Computed values

bulk GaAs (F-43m) in which 3.12% of the gallium sites are occupied by yttrium (impurity density 6.9×10²⁰ cm⁻³), periodic neutral impurities, r2SCAN lattice of the undoped host, spin-orbit coupling neglected
functional: HSE06 on r2SCAN geometries
remark: not checked against measurements
center of the conduction-band Y d level relative to the valence band edge: 2.74 eV
energy above the valence band edge of the bottom of the conduction-band Y d level: 2.74 eV
upper edge of the Y d level in the conduction band relative to the VBM: 2.74 eV
fractional occupation of the Y d level in the conduction band: 0.0 %
weight on the Y site of the Y d level in the CB: 27 %